DFT results

formula  symmetry  case  method  result
AgGe2SiP4  Fmm2  -  PBEsol+D3  density of states within about 0.2 eV of the Fermi level 0.180 states/eV per atom
TiSnTaSe6  P3m1  -  revTPSS  density of states within about 0.2 eV of the Fermi level 0.344 states/eV per atom
Cu  Fm-3m  -  SCAN  density of states within about 0.2 eV of the Fermi level 0.285 states/eV per atom; mean Fermi velocity 11.43 10⁵ m/s
ZrAg5Ga  P4/mmm  on the lattice of ZrPd5Ga  r2SCAN+SOC  density of states within about 0.2 eV of the Fermi level 0.840 states/eV per atom
InB3Sb2As2  R3m  -  DFT-PBEsol  density of states within about 0.2 eV of the Fermi level 0.162 states/eV per atom; shear modulus (Hill average) 41.93 GPa; Young's modulus (Hill average) 108.1 GPa; elastic constant C11 140.1 GPa; elastic constant C12 43.08 GPa; elastic constant C13 55.36 GPa
Ba4MgAl  P4/mmm  keeping the Ba4MgIn lattice  LAK  density of states within about 0.2 eV of the Fermi level 0.804 states/eV per atom
TiPt6Pd  P4/mmm  at a pressure of 5 GPa  r2SCAN+SOC  density of states within about 0.2 eV of the Fermi level 0.875 states/eV per atom
AgRhSe2  R-3m  -  rSCAN  density of states within about 0.2 eV of the Fermi level 0.172 states/eV per atom; mean Fermi velocity 2.225 10⁵ m/s